Simulation summary

When a sheet of HfZrN2Br2 is calculated with HSE06@PBE, the electron affinity (EA) is 3.76 eV.